With PBEsol on HSE06 geometries, we obtain for Ni<sub>Sn</sub> in rutile tin dioxide (#136) (charge -1, spin 3/2, about D2h symmetry, nucleus: Sn with 6 O at 2.04 to 2.09 Å, 3.15 Å from the atom with the most spin, mean of 2 alike) (remark: the ground state is unsure; the isotropic part lacks core polarization) an isotropic ¹¹⁹Sn hyperfine coupling a of 66.7 MHz and an axial ¹¹⁹Sn hyperfine coupling b (A∥ = a + 2b) of -1.63 MHz.